Computed values

r2SCAN meta-GGA gives Sc₃Ir₂Sn intermetallic (P4/mmm, #123) a lattice constant a of 3.146 Å, a lattice constant c of 11.40 Å, a density of 9.390 g/cm³, a mean distance to the nearest neighbour of 2.836 Å and a mean distance from Ir to its 13 nearest neighbours of 2.946 Å.
r2SCAN+rVV10 predicts that LaFeCoB₂ (lanthanum iron cobalt boride) (I4̄m2, #119) (remark: doubtful: the average over energy may be far from the value at the Fermi level itself, and can even change the other way) has a density of states within about 0.4 eV of the Fermi level of 0.547 states/eV per atom.
rev-vdW-DF2 gives the (100) In₂STe₂ surface (Imm2, #44) (4.4 Å thick film) an ionization potential of 5.54 eV.
HSE06+D3(BJ) gives BiTe₂ (bismuth telluride) (C2/m, #12) a calculated band gap of 0.73 eV.
r2SCAN meta-GGA gives Li substituting for Ga in Mo2GaC MAX phase (P63/mmc) (1 in 8) a lattice constant a of 3.043 Å, a lattice constant c of 13.18 Å, a mean distance from the doped site to its 12 nearest neighbours of 2.925 Å and a change in volume per atom of -0.464 %.
DFT (PBEsol) gives the (010) MgSe₄TeZn₄ surface (Imm2, #44) (4.1 Å thick film) a calculated smallest direct gap of 2.053 eV.
WC gives Ca substituting for Sr in Sr2Pt3AgAl4 (P-4m2) (1 in 8) a density of states within about 0.4 eV of the Fermi level of 0.530 states/eV per atom.
MS0 gives Pb_Tl (site 1 of 2) in RbScTl₂I₆ (rubidium scandium thallium iodide) (R3, #146) (substituted fraction x = 1/6) a largest spin moment on one atom of 0.657 μB.
DFT (PBEsol) gives Hf_Nb (site 2 of 2) in ordered Ta₀.₅Nb₂.₅Ir (P4̄m2, #115) (substituted fraction x = 1/20) a density of states within about 0.4 eV of the Fermi level of 0.711 states/eV per atom.
DFT-LDA gives the (101) surface of Ba₂Zn intermetallic (I4/mcm, #140) (5.5 Å thick film) a surface energy of 0.78 J/m2.
r2SCAN meta-GGA predicts that V_Hg⁰ in CsNaHgTe₂ (cesium sodium mercury telluride) (C2/m, #12) (30-atom host supercell) (remark: doubtful: the cell, or its vacuum, may be too small for this result) has a mean outward shift of the defect site's first shell of neighbours of 0.609 Å and a largest shift of a host atom of 0.789 Å.
HSE06+D3 predicts that a 2D form of mercury(II) bromide (P3̄m1, #164) (1 layer thick) has a calculated smallest direct gap of 3.202 eV. Experiment gives bulk HgBr2 (Cmc21) a band gap of 3.6 eV.
r2SCAN meta-GGA gives Nb₂Se₃ (niobium selenide) (P3m1, #156) a density of states within about 0.2 eV of the Fermi level of 0.452 states/eV per atom.
TM predicts that the (11-20) surface of ScTlGeBr6 (P312) (14.0 Å film) has a calculated smallest direct gap of 2.889 eV.
DFT (PBEsol) predicts that the (112̄0) surface of Sr₂P (strontium phosphide) (R3̄m, #166) (8.9 Å thick film) has a surface energy of 0.60 J/m2.
HLE17 predicts that V_K⁰ (site 2 of 2) in K₂InBiCl₆ (potassium indium bismuth chloride) (R3, #146) (30-atom host supercell) (remark: doubtful: the moment doesn't fit the electron count, so bands are partly filled on this k-mesh) has a net spin moment of the cell of 0.778 μB and a largest spin moment on one atom of 0.276 μB.
DFT (PBEsol) gives Co6Al5Ge (Cmmm) a density of states within about 0.4 eV of the Fermi level of 0.550 states/eV per atom, a spin polarisation near the Fermi level of 18.52 % and a largest spin moment on one atom of 0.267 μB.
HSE06 hybrid DFT gives the (010) surface of ScIn₂N₃ (scandium indium nitride) (Immm, #71) (7.0 Å thick film) a calculated band gap of 1.48 eV.
HSE06 hybrid DFT predicts that a neutral Ru-on-Mo antisite (next to 8 Mo) in Mo8Ru (I4/mmm) (27-atom cell, Ru-rich) (remark: doubtful: it includes the strain energy of another functional's geometry) has a formation energy of 0.83 eV.
DFT (PBEsol) gives the (112̄0) surface of InAlO₃ (indium aluminum oxide) (R3c, #161) (7.7 Å thick film) an electron affinity of 4.81 eV.
HSE06 hybrid DFT predicts that MnFe₄CoNi₂ intermetallic (P2/m, #10) has a density of states within about 0.4 eV of the Fermi level of 0.429 states/eV per atom, a spin polarisation near the Fermi level of -51.49 % and a largest spin moment on one atom of 3.588 μB.
MACE-MPA-0 (machine-learned potential) gives HfTiMoNi intermetallic (F4̄3m, #216) (remark: without LO-TO splitting) a highest zone-center phonon of 196 cm-1.
r2SCAN+SOC gives La₃Cu₄Zn₇ intermetallic (C2/m, #12) a density of states within about 0.4 eV of the Fermi level of 0.518 states/eV per atom.
SevenNet-0 (machine-learned potential) predicts that SrCa₂LaNi₈ intermetallic (R3m, #160) has an elastic Debye temperature of 268.9 K.
mBEEF gives Hg₃La₂Mg₃Pd₆Sr (F222, #22) a density of states within about 0.4 eV of the Fermi level of 0.471 states/eV per atom.
r2SCAN+D4 predicts that Ra_Rb in RbCuO (rubidium copper oxide) (I4/mmm, #139) (substituted fraction x = 1/12) has a calculated widest gap near the Fermi level of 1.417 eV and a calculated gap between filled and empty levels of 0.000 eV.
MACE-MPA-0 (machine-learned potential) gives the (100) surface of AuAg intermetallic (Pmma, #51) (11.9 Å thick film) a surface energy of 0.65 J/m2.
r2SCAN+D3(BJ) gives V_F⁰ (site 5 of 6) in BaBi₂F₁₂ (barium bismuth fluoride) (P1̄, #2) (vs. pure elements, 30 atoms/cell) (remark: doubtful: a label or description may not fit the structure that was computed) a formation energy of 2.40 eV.
optB88-vdW gives Ag_Hf⁰ in HfAgZn intermetallic (P6̄2m, #189) (27-atom host supercell) a density of states within about 0.4 eV of the Fermi level of 0.606 states/eV per atom.
DFT (PBEsol) predicts that As substituting for Sn (next to 2 Ge and 2 Si) in SnGe4Si (P1) (1 in 4) has a substitution energy of 0.31 eV.
AM05 gives CaTaGe (calcium tantalum germanide) (P4/nmm, #129) (remark: doubtful: it includes the strain energy of another functional's geometry) a formation energy of -0.44 eV/atom.
DFT (PBEsol) predicts that Pd_Ta in TaCo₂ intermetallic (Fd3̄m, #227) (substituted fraction x = 1/8) has a lattice constant a of 6.629 Å, a mean distance from the doped site to its 16 nearest neighbours of 2.768 Å and a change in volume per atom of -0.673 %.